{"formula": "amorphous Si₃N₄ surface with 4.3 NH₂ nm⁻² and 4.3 NH nm⁻²", "case": "tricarbonyl(1,3-cyclohexadiene)ruthenium adsorbed on a full inhibitor layer of acetylacetone (enol) (bound by Hacac + NH2* → C5H7O2* + NH3; 3.4 per nm²), less one molecule per cell,, supercell area of 1.16 nm²", "xc": "transition-state theory on HSE06-D3(BJ)//r2SCAN+rVV10", "remark": "not checked against measurements; one patch of a glass that a learned potential made; the slab has a lower form; with estimated vibrations", "kB T² d ln k_des/dT for molecular desorption at 250 °C [eV]": 0.65, "log10 of the molecular desorption rate constant in s⁻¹ at 150 °C": 10.3, "log10 of the molecular desorption rate constant in s⁻¹ at 250 °C": 11.8, "log10 of the molecular desorption rate constant in s⁻¹ at 350 °C": 12.8}
{"formula": "bare Ru(0001)", "case": "benzoic acid adsorbed, 1.01 nm² cell", "xc": "transition-state theory on r2SCAN+rVV10", "kB T² d ln k_des/dT for molecular desorption at 250 °C [eV]": 3.49, "log10 of the frequency factor for molecular desorption in s⁻¹ at 250 °C": 19.4, "log10 of the molecular desorption rate constant in s⁻¹ at 150 °C": -22.2, "log10 of the molecular desorption rate constant in s⁻¹ at 250 °C": -14.2, "log10 of the molecular desorption rate constant in s⁻¹ at 350 °C": -8.8, "log10 of the molecular desorption rate constant in s⁻¹ at 450 °C": -5.0}
{"formula": "Cu₂O(100) with a bridging OH density of 5.6 nm⁻², as a model of the native oxide on Cu", "case": "HfCl4 adsorbed on a full inhibitor layer of butylphosphonic acid (bound by BuPO3H2 + OH* → PC4H10O3* + H2O; 5.6 per nm²), less one molecule per cell,, supercell area of 1.43 nm²", "xc": "transition-state theory on r2SCAN+rVV10", "remark": "not checked against measurements; the adsorbed precursor has a lower state, perhaps behind a barrier; the reference layer relaxed to a lower form; with estimated vibrations", "kB T² d ln k_des/dT for molecular desorption at 250 °C [eV]": 0.39, "log10 of the frequency factor for molecular desorption in s⁻¹ at 250 °C": 16.5, "log10 of the molecular desorption rate constant in s⁻¹ at 150 °C": 11.8, "log10 of the molecular desorption rate constant in s⁻¹ at 250 °C": 12.8}
{"formula": "bare TiN(100) slab", "case": "bis(ethylcyclopentadienyl)ruthenium adsorbed on a full inhibitor layer of HCOOH (bound by HCOOH → CHO2* + ½ H2; 5.6 per nm²), less one molecule per cell,, supercell area of 1.78 nm²", "xc": "transition-state theory on r2SCAN+rVV10", "remark": "not checked against measurements; with estimated vibrations", "kB T² d ln k_des/dT for molecular desorption at 250 °C [eV]": 0.86, "log10 of the frequency factor for molecular desorption in s⁻¹ at 250 °C": 18.2, "log10 of the molecular desorption rate constant in s⁻¹ at 150 °C": 8.0, "log10 of the molecular desorption rate constant in s⁻¹ at 250 °C": 9.9, "log10 of the molecular desorption rate constant in s⁻¹ at 350 °C": 11.3}
{"formula": "clean (110) facet of W", "case": "tetrakis(tert-butoxo)hafnium adsorbed on a full inhibitor layer of bis(dimethylamino)dimethylsilane (bound by SiMe2(NMe2)2 → SiC4H12N* + C2H6N*; 1.3 per nm²), less one molecule per cell,, supercell area of 1.48 nm²", "xc": "transition-state theory on r2SCAN+rVV10", "remark": "not checked against measurements; crowded by its periodic images; with estimated vibrations", "kB T² d ln k_des/dT for molecular desorption at 250 °C [eV]": 1.33, "log10 of the frequency factor for molecular desorption in s⁻¹ at 250 °C": 24.2, "log10 of the molecular desorption rate constant in s⁻¹ at 150 °C": 8.3, "log10 of the molecular desorption rate constant in s⁻¹ at 250 °C": 11.4}
{"formula": "clean (110) facet of Mo", "case": "MoCl5 adsorbed on a full inhibitor layer of bis(dimethylamino)dimethylsilane (bound by SiMe2(NMe2)2 → SiC6H17N2* + ½ H2; 2.0 per nm²), less one molecule per cell,, supercell area of 1.54 nm²", "xc": "transition-state theory on r2SCAN+rVV10", "remark": "not checked against measurements; the inhibitors move aside, over an unknown barrier; with estimated vibrations", "kB T² d ln k_des/dT for molecular desorption at 400 °C [eV]": 6.72, "log10 of the frequency factor for molecular desorption in s⁻¹ at 400 °C": 18.1, "log10 of the molecular desorption rate constant in s⁻¹ at 250 °C": -46.7, "log10 of the molecular desorption rate constant in s⁻¹ at 400 °C": -32.2, "log10 of the molecular desorption rate constant in s⁻¹ at 550 °C": -23.1}
{"formula": "a-TiO₂ with an OH site density of 4.1 sites/nm²", "case": "tricarbonyl(trimethylenemethane)ruthenium adsorbed on a full inhibitor layer of ethanol (bound by EtOH + OH* → C2H5O* + H2O; 4.1 per nm²), supercell area of 1.46 nm²", "xc": "transition-state theory on r2SCAN+rVV10", "remark": "not checked against measurements; one patch of a glass that a learned potential made; with estimated vibrations", "kB T² d ln k_des/dT for molecular desorption at 250 °C [eV]": 0.59, "log10 of the frequency factor for molecular desorption in s⁻¹ at 250 °C": 17.6, "log10 of the molecular desorption rate constant in s⁻¹ at 150 °C": 10.5, "log10 of the molecular desorption rate constant in s⁻¹ at 250 °C": 11.9, "log10 of the molecular desorption rate constant in s⁻¹ at 350 °C": 12.8}
{"formula": "bare CoSi2(111), ending in a Si-Co-Si trilayer", "case": "MoO2Cl2 adsorbed, 1.10 nm² cell", "xc": "transition-state theory on optB88-vdW//r2SCAN+rVV10", "remark": "not checked against measurements; the adsorbed molecule has a nearly broken bond", "kB T² d ln k_des/dT for molecular desorption at 250 °C [eV]": 2.58, "log10 of the molecular desorption rate constant in s⁻¹ at 150 °C": -11.9, "log10 of the molecular desorption rate constant in s⁻¹ at 250 °C": -6.0, "log10 of the molecular desorption rate constant in s⁻¹ at 350 °C": -2.0, "log10 of the molecular desorption rate constant in s⁻¹ at 450 °C": 0.9}
{"formula": "hydroxylated ZrO₂(-111) in the monoclinic phase, with 4.5 bridging OH/nm²", "case": "butanethiol adsorbed, supercell area of 1.33 nm²", "xc": "transition-state theory on ωB97M-V//r2SCAN+rVV10", "remark": "not checked against measurements; includes a rearrangement of the surface", "kB T² d ln k_des/dT for molecular desorption at 250 °C [eV]": 1.02, "log10 of the molecular desorption rate constant in s⁻¹ at 150 °C": 5.6, "log10 of the molecular desorption rate constant in s⁻¹ at 250 °C": 8.0, "log10 of the molecular desorption rate constant in s⁻¹ at 350 °C": 9.6, "log10 of the molecular desorption rate constant in s⁻¹ at 450 °C": 10.7}
{"formula": "a-HfO₂ with an OH site density of 6.7 sites/nm²", "case": "tetrakis(tert-butoxo)hafnium adsorbed on a full inhibitor layer of butanethiol (bound by BuSH + OH* → C4H9S* + H2O; 3.3 per nm²), supercell area of 1.19 nm²", "xc": "transition-state theory on HSE06-D3(BJ)//r2SCAN+rVV10", "remark": "not checked against measurements; crowded by its periodic images; one patch of a glass that a learned potential made; with estimated vibrations", "kB T² d ln k_des/dT for molecular desorption at 250 °C [eV]": 1.00, "log10 of the molecular desorption rate constant in s⁻¹ at 150 °C": 8.9, "log10 of the molecular desorption rate constant in s⁻¹ at 250 °C": 11.2, "log10 of the molecular desorption rate constant in s⁻¹ at 350 °C": 12.8}
{"formula": "methyl-functionalized amorphous SiO₂ (model of SiOCH) with 2.8 Si-CH₃/nm² and 1.4 OH/nm²", "case": "bis(ethylcyclopentadienyl)ruthenium adsorbed, supercell area of 1.45 nm²", "xc": "transition-state theory on HSE06-D3(BJ)//r2SCAN+rVV10", "remark": "not checked against measurements; one patch of a glass that a learned potential made; the slab may have a lower form", "kB T² d ln k_des/dT for molecular desorption at 250 °C [eV]": 0.86, "log10 of the molecular desorption rate constant in s⁻¹ at 150 °C": 7.0, "log10 of the molecular desorption rate constant in s⁻¹ at 250 °C": 9.0, "log10 of the molecular desorption rate constant in s⁻¹ at 350 °C": 10.3, "log10 of the molecular desorption rate constant in s⁻¹ at 450 °C": 11.2}
{"formula": "amorphous MoO₃ with an OH density of 4.1 nm⁻², as a model of native Mo oxide", "case": "bis(dimethylamino)dimethylsilane adsorbed, supercell area of 1.46 nm²", "xc": "transition-state theory on optB88-vdW//r2SCAN+rVV10", "remark": "not checked against measurements; an electron probably moves on adsorption; one patch of a glass that a learned potential made; the adsorbed molecule is an ion", "kB T² d ln k_des/dT for molecular desorption at 250 °C [eV]": 1.21, "log10 of the molecular desorption rate constant in s⁻¹ at 150 °C": 3.4, "log10 of the molecular desorption rate constant in s⁻¹ at 250 °C": 6.2, "log10 of the molecular desorption rate constant in s⁻¹ at 350 °C": 8.0, "log10 of the molecular desorption rate constant in s⁻¹ at 450 °C": 9.3}
{"formula": "amorphous WO₃ with 4.1 OH/nm² (model of the native oxide on W)", "case": "bis(cyclopentadienyl)dihydridomolybdenum adsorbed, supercell area of 1.46 nm²", "xc": "transition-state theory on HSE06-D3(BJ)//r2SCAN+rVV10", "remark": "not checked against measurements; one patch of a glass that a learned potential made", "kB T² d ln k_des/dT for molecular desorption at 250 °C [eV]": 1.23, "log10 of the molecular desorption rate constant in s⁻¹ at 150 °C": 2.9, "log10 of the molecular desorption rate constant in s⁻¹ at 250 °C": 5.7, "log10 of the molecular desorption rate constant in s⁻¹ at 350 °C": 7.6, "log10 of the molecular desorption rate constant in s⁻¹ at 450 °C": 9.0}
{"formula": "a-Al₂O₃ with an OH site density of 7.2 sites/nm²", "case": "butylamine adsorbed, supercell area of 1.11 nm²", "xc": "transition-state theory on rev-vdW-DF2//r2SCAN+rVV10", "remark": "not checked against measurements; one patch of a glass that a learned potential made; the slab has a lower form", "kB T² d ln k_des/dT for molecular desorption at 250 °C [eV]": 1.43, "log10 of the molecular desorption rate constant in s⁻¹ at 150 °C": 1.2, "log10 of the molecular desorption rate constant in s⁻¹ at 250 °C": 4.5, "log10 of the molecular desorption rate constant in s⁻¹ at 350 °C": 6.7, "log10 of the molecular desorption rate constant in s⁻¹ at 450 °C": 8.3}
{"formula": "a-Ta₂O₅ with an OH site density of 4.7 sites/nm²", "case": "HfCl4 adsorbed on a full inhibitor layer of trimethoxy(propyl)silane (bound by Si(nPr)(OMe)3 + H* → SiC5H13O2* + CH4O; 1.6 per nm²), supercell area of 1.27 nm²", "xc": "transition-state theory on optB88-vdW//r2SCAN+rVV10", "remark": "not checked against measurements; one patch of a glass that a learned potential made; the slab has a lower form; with estimated vibrations", "kB T² d ln k_des/dT for molecular desorption at 250 °C [eV]": 1.51, "log10 of the molecular desorption rate constant in s⁻¹ at 150 °C": -0.8, "log10 of the molecular desorption rate constant in s⁻¹ at 250 °C": 2.6, "log10 of the molecular desorption rate constant in s⁻¹ at 350 °C": 4.9}
{"formula": "clean (111) facet of Cu", "case": "H2O adsorbed on a full inhibitor layer of benzotriazole (bound by benzotriazole → C6H4N3* + ½ H2; 4.7 per nm²), supercell area of 1.48 nm²", "xc": "transition-state theory on r2SCAN+rVV10", "remark": "this method missed its lab check on layers' densities and losses; includes a rearrangement of the surface", "kB T² d ln k_des/dT for molecular desorption at 250 °C [eV]": 0.45, "log10 of the frequency factor for molecular desorption in s⁻¹ at 250 °C": 17.0, "log10 of the molecular desorption rate constant in s⁻¹ at 150 °C": 11.6, "log10 of the molecular desorption rate constant in s⁻¹ at 250 °C": 12.7}
{"formula": "bare Co(0001)", "case": "HfCl4 adsorbed on a full inhibitor layer of 3-hexyne (bound by hexyne → C6H9* + ½ H2; 3.4 per nm²), less one molecule per cell,, 1.47 nm² cell", "xc": "transition-state theory on r2SCAN+rVV10", "remark": "not checked against measurements; with estimated vibrations", "kB T² d ln k_des/dT for molecular desorption at 250 °C [eV]": 0.55, "log10 of the frequency factor for molecular desorption in s⁻¹ at 250 °C": 16.5, "log10 of the molecular desorption rate constant in s⁻¹ at 150 °C": 9.9, "log10 of the molecular desorption rate constant in s⁻¹ at 250 °C": 11.2, "log10 of the molecular desorption rate constant in s⁻¹ at 350 °C": 12.0}
{"formula": "unpassivated, adsorbate-free p(2x2) Si(100) with asymmetric surface dimers", "case": "B2H6 adsorbed, supercell area of 1.18 nm²", "xc": "transition-state theory on HSE06-D3(BJ)//r2SCAN+rVV10", "remark": "not checked against measurements", "kB T² d ln k_des/dT for molecular desorption at 250 °C [eV]": 0.42, "log10 of the molecular desorption rate constant in s⁻¹ at 150 °C": 10.4, "log10 of the molecular desorption rate constant in s⁻¹ at 250 °C": 11.4, "log10 of the molecular desorption rate constant in s⁻¹ at 350 °C": 12.0, "log10 of the molecular desorption rate constant in s⁻¹ at 450 °C": 12.5}
{"formula": "wurtzite-structure (B4) CoO(0001) with 5.7 bridging OH per nm², standing in for the native oxide of cobalt", "case": "aniline adsorbed, supercell area of 1.40 nm²", "xc": "transition-state theory on rev-vdW-DF2//r2SCAN+rVV10", "remark": "not checked against measurements; includes a rearrangement of the surface; this method nearly closes the oxide's gap", "kB T² d ln k_des/dT for molecular desorption at 250 °C [eV]": 1.33, "log10 of the molecular desorption rate constant in s⁻¹ at 150 °C": 2.1, "log10 of the molecular desorption rate constant in s⁻¹ at 250 °C": 5.2, "log10 of the molecular desorption rate constant in s⁻¹ at 350 °C": 7.2, "log10 of the molecular desorption rate constant in s⁻¹ at 450 °C": 8.7}
{"formula": "bare C54-TiSi2(001)", "case": "Mo(CO)6 adsorbed, 1.57 nm² cell", "xc": "transition-state theory on rev-vdW-DF2//r2SCAN+rVV10", "remark": "not checked against measurements; includes a rearrangement of the surface; the adsorbed molecule has a nearly broken bond; the slab has a lower form", "kB T² d ln k_des/dT for molecular desorption at 250 °C [eV]": 2.84, "log10 of the molecular desorption rate constant in s⁻¹ at 150 °C": -13.6, "log10 of the molecular desorption rate constant in s⁻¹ at 250 °C": -7.1, "log10 of the molecular desorption rate constant in s⁻¹ at 350 °C": -2.8, "log10 of the molecular desorption rate constant in s⁻¹ at 450 °C": 0.4}
{"formula": "bare Pt(111)", "case": "MoCl5 adsorbed on a full inhibitor layer of trimethoxy(propyl)silane (bound by Si(nPr)(OMe)3 → SiC6H15O3* + ½ H2; 1.8 per nm²), less one molecule per cell,, 1.67 nm² cell", "xc": "transition-state theory on rev-vdW-DF2//r2SCAN+rVV10", "remark": "not checked against measurements; its electronic state is in doubt; with estimated vibrations", "kB T² d ln k_des/dT for molecular desorption at 400 °C [eV]": 2.92, "log10 of the molecular desorption rate constant in s⁻¹ at 250 °C": -10.0, "log10 of the molecular desorption rate constant in s⁻¹ at 400 °C": -3.7, "log10 of the molecular desorption rate constant in s⁻¹ at 550 °C": 0.3}